DFT results

Calculations on the V_Ni–Br complex in Ni2Si (space group Pnma, orthorhombic) (lowest in energy of the symmetry-distinct Ni sites) with PBEsol on rescaled r2SCAN geometries (remark: not checked against measurements; the whole cell distorts with the interstitial, so it may depend much on the cell's size; the small cell strains the interstitial, raising its energy; includes the vacancy's move to another kind of site) yield a log₁₀ cv for 50% Br trapping at 100 °C (cv in vacancies per host atom) of -41.8, a log₁₀ cv for 50% Br trapping at 400 °C (cv in vacancies per host atom) of -23.1 and a log₁₀ cv for 50% Br trapping at 800 °C (cv in vacancies per host atom) of -14.4.